According to r2SCAN, the (0001) surface of ScRhGe (space group P-62m) (ending in Sc3Ge over Rh3Ge2 and, on the other side, ending in Rh3Ge2 over Sc3Ge) has a mean E_surf of 2.01 J m-2 and a mean direction-averaged surface stress (tensile positive) of 1.1 N/m. According to r2SCAN, the (110) surface of Zn3BeS4 (space group P-43m) (ending in S over 2 Zn and, on the other side, ending in ZnBeS2 over S) has a mean E_surf of 0.56 J m-2 and a mean direction-averaged surface stress (tensile positive) of 0.3 N/m. At the r2SCAN level, the (100) surface plane of SrLaRh₄ (space group No. 216) (terminated by Sr over 2 Rh and, on the other side, terminated by 2 Rh over La) shows a mean E_surf of 1.53 J m-2 and a mean direction-averaged surface stress (tensile positive) of 2.4 N/m. At the r2SCAN+U level, the (001) surface plane of La₂Ni₂O₅ (space group No. 15) (terminated by half a layer of O over half a layer of O and 2 Ni and, on the other side, terminated by half a layer of O over half a layer of O and La₂O) shows a mean E_surf of 1.26 J m-2, an onset of empty surface states below the bulk CB edge of 0.58 eV and a mean direction-averaged surface stress (tensile positive) of 1.1 N/m. According to r2SCAN, the (0001) surface plane of ZrCoSn (space group No. 189) (terminated by Co₂Sn₃ over Zr₃Co and, on the other side, terminated by Zr₃Co over Co₂Sn₃) has a mean E_surf of 1.89 J m-2 and a mean direction-averaged surface stress (tensile positive) of 0.9 N/m. At the r2SCAN level, the (101) surface plane of CaMn₄Al₈ (space group No. 139) (terminated by Al over Al and Mn₂Al₂ and, on the other side, terminated by CaMn₂Al₂ over Al) shows a mean E_surf of 1.47 J m-2 and a mean direction-averaged surface stress (tensile positive) of 0.3 N/m. At the r2SCAN level, the (010) surface plane of Ba₄Nb₁₄O₂₃ (space group No. 65) (terminated by Nb₄O₅ over Nb₄O₅ and, on the other side, terminated by Ba₂NbO₄ over Nb₄O₅ and Ba₂NbO₄) shows a mean E_surf of 1.18 J m-2 and a mean direction-averaged surface stress (tensile positive) of 2.6 N/m. According to r2SCAN, the (100) surface plane of PdAl₂ (space group No. 225) (terminated by 2 Al over Pd and, on the other side, terminated by Pd over 2 Al) has a mean E_surf of 1.56 J m-2 and a mean direction-averaged surface stress (tensile positive) of 1.1 N/m.